Calculated properties

## trigonal In3Cu3Ni4 (P-3m1)
SCAN results
electronic DOS in a window of about ±0.4 eV centered on the Fermi energy: 0.560 states/eV per atom

## AlB2-type MgB2, Br_B defect, substitution level 1/48
DFT-LDA results
remark: doubtful: it includes the strain energy of another functional's geometry
ΔE_sub: 2.7 eV

## monoclinic Zn2Cd3Mg3O8 (C2/m), Cd_Zn^{×} defect, 32-atom supercell, referenced to the pure elements
DFT-LDA results
remark: doubtful: it includes the strain energy of another functional's geometry
formation energy: 0.8 eV

## monoclinic Al2Cu3CoTi2 (Pm)
r2SCAN meta-GGA results
lattice parameter a: 5.663 Å
b: 3.233 Å
c lattice constant: 5.844 Å

## rhombohedral ordered AlAs0.5Sb0.5 (R-3m), v_Al^{×} defect, supercell of 28 atoms
r2SCAN meta-GGA results
electronic DOS in a window of about ±0.4 eV centered on the Fermi energy: 0.302 states/eV per atom

## β′-Mg9Si5, Sb_Mg defect (11-fold site), substitution level 1/18
r²SCAN+SOC results
electronic DOS in a window of about ±0.4 eV centered on the Fermi energy: 0.131 states/eV per atom

## Hf2TaNbO8 (Cmm2)
PBEsol+DMFT results
largest persistent d-electron local moment in the paramagnet: 1.612 Bohr magnetons
largest instantaneous d-shell magnetic moment: 1.979 Bohr magnetons

## orthorhombic U4SbPN4 (Cmmm)
PBEsol+SOC results
electronic DOS in a window of about ±0.4 eV centered on the Fermi energy: 1.451 states/eV per atom
maximum atom-resolved spin moment: 1.146 Bohr magnetons
largest absolute orbital contribution to an atom's magnetic moment: 1.287 Bohr magnetons

## scheelite LuLiF4 (001) surface, film thickness 10.5 Å
r2SCAN meta-GGA results
E_vac − E_CBM: 1.6 eV

## tetragonal Cd2Cu9Ca (100) surface (P4/mbm), film thickness 12.4 Å
r²SCAN+SOC results
remark: doubtful: it includes the strain energy of another functional's geometry
surface energy σ: 1.4 J/m²

## tetragonal PtFe2Ta (100) surface (I-4m2), film thickness 3.7 Å
r2SCAN meta-GGA results
electronic DOS in a window of about ±0.2 eV centered on the Fermi energy: 0.876 states/eV per atom
spin polarization near the Fermi level: -32.00 %
maximum atom-resolved spin moment: 2.945 Bohr magnetons

## rhombohedral ScKS2 (11-20) surface (R-3m), film thickness 5.7 Å
r2SCAN meta-GGA results
E_vac − E_CBM: 2.7 eV